Computed values

amorphous In-Ga-O with In:Ga = 1:1, In atom (bonded to 6 O and 1 H; to 6 O without the defect; 2.30 Å from the defect) at interstitial H (charge -1; as H on metal; nearest metals Ga at 1.8 Å, In at 2.1 Å, In at 2.3 Å, In at 3.0 Å and Ga at 3.3 Å) by LAK on r2SCAN geometries (remark: such values missed their lab check, which had only other elements; a learned potential made the glass; usually not the lowest form at this charge) -> quadrupole coupling C_Q of ¹¹⁵In -192 MHz
reaction Si<sub>3</sub>H<sub>8</sub>* → SiH<sub>3</sub>SiH<sub>2</sub>* + SiH<sub>3</sub>* on Si-terminated C54-TiSi<sub>2</sub>(111) precovered with 5.9 I per nm², 1.36 nm² surface supercell by harmonic transition-state theory on RPBE//rev-vdW-DF2 (remark: the layer rearranges into a higher form than its reference, and a lower one may exist; the surface itself rearranges; the layer has a lower arrangement that the search missed) -> log10 of the backward rate constant in s⁻¹ (300 °C, per site at unit coverages) 1.1
Ru at the coherent interface of Ir(111) with Ru(0001), A = 0.77 nm² per solute, coincidence lattice of 1:1 surface meshes, azimuthal rotation 0°, Ru strained by 0.5% and 0.5% by GGA-PBEsol (remark: not checked against measurements; an idealized interface, with no sites tried inside the Ru) -> segregation energy from a substitutional site in bulk Ir (negative if bound) (most stable site) 0.05 eV
gaseous SiF3(NHtBu), name: (tert-butylamino)trifluorosilane by CCSD(T)//ωB97X-D3(BJ) (remark: not checked against measurements; the ion is at best metastable; a dipole-bound anion wouldn't show in this basis) -> adiabatic electron affinity -0.93 eV
CH<sub>3</sub>CH<sub>2</sub>CH<sub>2</sub>CH<sub>2</sub>* → CH<sub>3</sub>CH<sub>2</sub>CH<sub>2</sub>CH* + H* on Si-terminated TiSi(210) (b < c < a) by harmonic transition-state theory on r2SCAN+rVV10//rev-vdW-DF2 (remark: the same calculation in rev-vdW-DF2 missed its lab check on barriers; the barrier may be too low, as DFT didn't follow the whole path) -> log10 of the forward rate constant in s⁻¹ (200 °C) 6.4, log10 of the forward rate constant in s⁻¹ (300 °C) 7.5, log10 of the forward rate constant in s⁻¹ (400 °C) 8.3, log10 of the backward rate constant in s⁻¹ (300 °C, per site at unit coverages) 4.6
reaction AlH(N(CH3)2)2* → Al(N(CH3)2)2* + H* on Al-terminated NiAl(100) by rev-vdW-DF2 (remark: this method missed its lab check) -> activation barrier from the adsorbed reactant 0.53 eV, energy of the transition state relative to the gas-phase reactant -2.91 eV
ruthenium monosilicide (RuSi) [#221], stretched along [100] with all other stress components relaxed to a constant 8 GPa hydrostatic pressure, stress and strain in excess of their hydrostatic values by r²SCAN -> distance between the Ru-Ru neighbours that the load stretches most (at 0% tensile strain) 2.887 Å, distance between the Ru-Ru neighbours that the load stretches most (at 1% tensile strain) 2.916 Å, distance between the Ru-Ru neighbours that the load stretches most (at 2.5% tensile strain) 2.959 Å, distance between the Ru-Ru neighbours that the load stretches most (at 5% tensile strain) 3.031 Å, distance between the Ru-Ru neighbours that the load stretches most (at 7.5% tensile strain) 3.104 Å, distance between the Ru-Ru neighbours that the load stretches most (at 8.8% tensile strain) 3.140 Å
amorphous HfO<sub>2</sub> bearing 6.7 fluorine atoms per square nanometer, C atom (bonded to 3 H and N; one of 4 alike) of intact adsorbed SiMe2(NMe2)2, adsorbate coverage of 0.84 per nm² by PBEsol ΔSCF on r2SCAN+rVV10 geometries (remark: its lab check passed, but had no case like this; one small patch, and a learned potential made the glass; the surface is metastable, as it has a lower form) -> core-level C 1s binding energy (from the vacuum level of the adsorbate-free surface, calibrated to one measured line) 291.65 eV
dissociation of adsorbed N<sub>2</sub>O into adsorbed NO and N on the Ru(0001) surface precovered with 1.9 MeCp ligands per nm², 1.59 nm² surface supercell by r2SCAN+rVV10//rev-vdW-DF2 (remark: the same calculation in rev-vdW-DF2 missed its lab check on clean surfaces' barriers; the clean surface's value is doubtful; the clean surface's cell may differ in width) -> energy of the transition state less that on the clean surface, both relative to the gas -0.03 eV
single W adatom on Ru(1 ML, pseudomorphic)/Mo(110) by r2SCAN+rVV10 (remark: probably depends on the cell's size; the added element's arrangement is assumed) -> energy change on exchange with a surface atom -0.004 eV
aluminium nitride (AlN), S–vacancy defect pair (S<sub>N</sub>–V<sub>Al</sub>), overall spin moment 3 μB when the defect charge is +1, 2 μB when it is 0 by HSE06 + one-dimensional multiphonon theory (remark: the spin is unsure; the carrier changes its orbital on the way; such values missed their lab check badly, and real capture can be far faster) -> direct multiphonon capture cross-section at 300 K (hole capture at charge 0) 1.2e-16 cm², direct multiphonon capture cross-section at 150 K (hole capture at charge 0) 1.2e-16 cm², direct multiphonon capture cross-section at 450 K (hole capture at charge 0) 1.6e-16 cm², direct multiphonon capture coefficient at 300 K (hole capture at charge 0) 1.1e-09 cm³/s, activation energy of the capture cross-section near 300 K (hole capture at charge 0) 0.01 eV
amorphous Ga-Zn-O with Ga:Zn = 5:1, O atom (bonded to 3 Ga; 3.73 Å from the defect) at interstitial H (charge +1; as a hydroxyl; nearest metals Ga at 2.4 Å, Ga at 2.5 Å, Ga at 2.7 Å, Ga at 3.1 Å and Ga at 3.4 Å) by r²SCAN (remark: not checked against measurements; a learned potential made the glass; includes a lasting rearrangement of the glass; without the cell's charged background, about 0.2 eV higher per unit of positive charge; with the core hole its sign may differ) -> initial-state O 1s binding-energy shift (relative to its element's mean in the defect-free film) 0.46 eV, initial-state O 1s binding-energy shift (relative to the same atom without the defect) 0.81 eV
sapphire (aluminum(III) oxide), F–Ga defect pair (F<sub>O</sub>–Ga<sub>Al</sub>), most favourable atomic arrangement for each defect charge by r²SCAN (remark: not checked against measurements) -> relaxation volume (charge -1, Fermi level at the valence band top) 14.2 Å³, relaxation volume (charge -1, Fermi level at the conduction band bottom) 6.2 Å³, slope of the formation energy with tensile biaxial strain in the (001) plane (charge -1, Fermi level at the valence band top) -500 meV/%, slope of the formation energy with tensile strain under uniaxial stress along [100] (charge -1, Fermi level at the valence band top, minimum over orientations) -192 meV/%, slope of the formation energy with tensile strain under uniaxial stress along [100] (charge -1, Fermi level at the valence band top, maximum over orientations) -166 meV/%
amorphous In-Ga-Zn-O (In:Ga:Zn = 3:2:1), O atom (neighbours Ga at 1.81 Å (which has 4 O), Zn at 2.00 Å (4 O), In at 2.08 Å (5 O); 2.46 Å from the defect) at an O vacancy (charge +2; the missing O was bonded to 1 In, 1 Ga and 1 Zn; nearest metals In at 2.2 Å, Ga at 2.5 Å, Zn at 2.7 Å, Zn at 2.7 Å and In at 3.5 Å), broadened by 1 eV, energy scale aligned to the experimental peak of ZnO by r2SCAN with half a core hole (remark: not checked against measurements; a learned potential made the glass) -> peak cross-section of the O K-edge absorption (1st of 3 peaks) 0.91 Mb, peak cross-section of the O K-edge absorption (2nd of 3 peaks) 0.87 Mb, peak cross-section of the O K-edge absorption (3rd of 3 peaks) 0.91 Mb
the aqueous equilibrium [Sr(H2O)9]²⁺ + Br⁻ ⇌ [SrBr(H2O)6]⁺ + 3 H2O by ωB97M-V/C-PCM//B3LYP-D4 with no outer waters (remark: the same calculation in ωB97M-V/SMD missed its lab check) -> log10 of the binding constant at 25 °C -1.4
reaction Co(acac)3(g) + 3/2 Al(CH3)2Cl(g) → CoAl(s) + 1/2 AlCl3(g) + 9/2 C2H4(g) + 6 CO(g) + 3 CH4(g), acac: acetylacetonate by ωB97M(2) with measured sublimation enthalpies and rev-vdW-DF2's formation energy of the solid (remark: the same calculation in ωB97M-V missed its lab check) -> reaction enthalpy at 298 K 5.77 eV